DFT results

* NiAl2 (P-3m1): PW91 mean density of states in a window of roughly ±0.2 eV centred on E_F 0.416 states/eV per atom